Simulation summary

ωB97X-D3(BJ) run on gas-phase abstraction Cu(acac)2 + H → Cu(CH3C(O)CHC(CH2)O)(acac) + H2, acac: acetylacetonate finished: Hirshfeld charge of Cu in the first product = 0.65 e, length of the new H-H bond in the second product = 0.76 Å, H–H Mayer bond order (newly formed bond, second product) = 1.00
ωB97X-D3(BJ) run on the gas-phase abstraction Cu(dmap)2 + H → Cu(CH3N(CH3)CHCH(CH3)O)(dmap) + H2, dmap: 1-dimethylamino-2-propoxide finished: Hirshfeld charge of Cu in the first product = 0.47 e, length of the new H-H bond in the second product = 0.76 Å, H–H Mayer bond order (newly formed bond, second product) = 1.00